Simulation summary

With HSE06 hybrid DFT, we obtain for cobalt in an interstitial position in germanium (at the measured lattice, charge +1, spin 1, about Td symmetry, nucleus: Ge with 4 Ge at 2.45 to 2.49 Å and 1 Co at 2.53 Å, 2.53 Å from the atom with the most spin, mean of 4 alike) (remark: the isotropic part lacks core polarization) an isotropic hyperfine coupling A_iso of the ⁷³Ge nucleus of -2.09 MHz and a ⁷³Ge anisotropic hf coupling A_aniso (A∥ = A_iso + 2A_aniso) of 0.40 MHz.

With PBEsol on HSE06 geometries, we obtain for a substitutional technetium impurity at the germanium site in argutite (germanium(IV) oxide) (charge +1, spin 1, about C2h symmetry, nucleus: Ge with 6 O at 1.85 to 1.91 Å, 2.93 Å from the atom with the most spin, mean of 2 alike) (remark: the ground state is unsure; the isotropic part lacks core polarization) an isotropic hyperfine coupling A_iso of the ⁷³Ge nucleus of -21.3 MHz and a ⁷³Ge anisotropic hf coupling A_aniso (A∥ = A_iso + 2A_aniso) of -0.54 MHz.

With r²SCAN on HSE06 geometries, we obtain for a substitutional sulfur impurity at the silicon site in zinc-blende Si0.5Ge0.5 (an ordered alloy, charge +1, spin 1/2, about Td symmetry, nucleus: Ge with 3 Si at 2.39 Å and 1 S at 2.51 Å, with the most spin, mean of 4 alike) (remark: the isotropic part lacks core polarization) an isotropic hyperfine coupling A_iso of the ⁷³Ge nucleus of -18.0 MHz and a ⁷³Ge anisotropic hf coupling A_aniso (A∥ = A_iso + 2A_aniso) of -6.00 MHz.